Calculated properties

- AlCl adsorbed on Mo(111): rev-vdW-DF2 (remark: this method missed its lab check; some starts fell apart, so it may be short-lived) adsorption energy E$_{ads}$ (negative = bound) -3.53 eV, E$_{form}$ (ref. Al(s), HCl(g), H$_{2}$(g)) -3.14 eV
- acetic acid adsorbed on Ge(100)-(2×1), with one Cl on each dimer atom, coverage 0.78 per nm², intact: ωB97M-V//r2SCAN+rVV10 (remark: not checked against measurements) adsorption energy (negative if bound) -0.60 eV
- AlMe2Cl adsorbed on α-cristobalite SiO2(101) with 4.9 Si-H per nm², undissociated, 0.61 molecules/nm²: RPA@PBEsol//r2SCAN+rVV10 (remark: not checked against measurements; counts from the monomer, though the vapour can be largely dimers) adsorption energy (negative if bound) -0.51 eV
- NF$_{3}$ on fluorinated m-HfO$_{2}$($\bar{1}$11), surface F density 18.3 × 10¹⁴ cm⁻², undissociated, 0.76 molecules/nm²: ωB97M-V//r2SCAN+rVV10 (remark: not checked against measurements; the surface is metastable, as it has a lower form) adsorption energy (negative if bound) -0.33 eV
- CH$_{3}$CHCHC(CH$_{3}$)O adsorbed on the Co/Si-terminated CoSi(100) surface: optB88-vdW//rev-vdW-DF2 (remark: the same calculation in rev-vdW-DF2 missed its lab check) adsorption energy E$_{ads}$ (negative = bound) -2.19 eV, formation energy referenced to gas-phase CH$_{4}$, H$_{2}$O and H$_{2}$ 3.12 eV
- CF$_{2}$ on H-terminated diamond(100)-(2×1), one H per dimer atom, undissociated, 0.99 molecules/nm²: r2SCAN+rVV10 (remark: not checked against measurements) adsorption energy (negative if bound) -0.19 eV
- PF3 adsorbed on Ru(0001) precovered with 9.8 O per nm², 1.02 nm² cell: rev-vdW-DF2 (remark: this method missed its lab check on clean surfaces) adsorption energy E$_{ads}$ (negative = bound) -1.43 eV, shift in adsorption energy vs. the clean surface (positive if weaker) 0.38 eV
- AlMe3 adsorbed on Si(100)-(2×1), with one OH and one H on each dimer, and every OH on the same side of the row, undissociated, 0.85 molecules/nm²: rev-vdW-DF2//r2SCAN+rVV10 (remark: not checked against measurements; counts from the monomer, though the vapour can be largely dimers; at best metastable, as a reacted form is lower in r2SCAN+rVV10) adsorption energy (negative if bound) -1.15 eV
- HCl adsorbed on fluorinated rutile SnO2(110), with 4.7 terminal F and 4.7 bridging F per nm², coverage 0.78 per nm², intact: rev-vdW-DF2//r2SCAN+rVV10 (remark: not checked against measurements; depends on the slab's thickness) adsorption energy (negative if bound) -0.28 eV
- NMe3 adsorbed on bare α-Al2O3(0001), undissociated, 0.73 molecules/nm²: HSE06-D3//r2SCAN+rVV10 adsorption energy (negative if bound) -2.36 eV
- H$_{2}$ adsorbed on a β-Si$_{3}$N$_{4}$(0001) surface terminated with 6.0 NH$_{2}$ nm⁻² and 6.0 NH nm⁻², undissociated, 0.67 molecules/nm²: HSE06-D3//r2SCAN+rVV10 (remark: not checked against measurements) adsorption energy (negative if bound) -0.08 eV
- SiHCl$_{3}$ adsorbed on the Si/Ti-terminated Ti$_{5}$Si$_{3}$(0001) surface: RPBE//rev-vdW-DF2 (remark: the same calculation in rev-vdW-DF2 missed its lab check; its magnetic state may differ from rev-vdW-DF2's; the program warned about an electronic state) adsorption energy E$_{ads}$ (negative = bound) -1.41 eV, formation energy referenced to gas-phase HCl, SiH$_{4}$ and H$_{2}$ -3.55 eV
- PCl$_{3}$ on the 0.25 ML fcc-O (2×2) precovered Ir(111) surface, undissociated, 0.98 molecules/nm²: vdW-DF2 (remark: not checked against measurements; at best metastable, as a reacted form is lower in r2SCAN+rVV10) adsorption energy (negative if bound) -1.23 eV
- Al(C$_{2}$H$_{5}$)$_{2}$F adsorbed on the Al/Rh-terminated RhAl(110) surface: rev-vdW-DF2 (remark: this method missed its lab check) adsorption energy E$_{ads}$ (negative = bound) -1.90 eV, formation energy ΔE$_{f}$ with respect to solid aluminum and gaseous CH$_{4}$, HF and H$_{2}$ -0.39 eV
- trimethyl(pyrrolidino)silane adsorbed on TiN(111), with a full layer of NH in the places of the next N, coverage 1.08 per nm², intact: vdW-DF2 (remark: not checked against measurements; an idealized termination) adsorption energy (negative if bound) -0.69 eV
- NO on the Si-terminated (10$\bar{1}$2) surface of TaSi$_{2}$: r2SCAN+rVV10//rev-vdW-DF2 (remark: the same calculation in rev-vdW-DF2 missed its lab check; the surface itself rearranges) adsorption energy E$_{ads}$ (negative = bound) -2.91 eV, formation energy referenced to gas-phase NH$_{3}$, H$_{2}$O and H$_{2}$ 1.55 eV